r²SCAN molecular dynamics predicts that the recoil ejection of N from the surface of initially bare Mo(100), then modified (added N: 10.1 per nm²) (kick along the outward normal to the N atom, which has 5 N-Mo bonds to the surface and is outermost, 0.79 nm² cell at 0 K, one trajectory after a recoil of 7.976 eV) has a surface-normal KE of N (t = 93.42 fs) of 0.13 eV.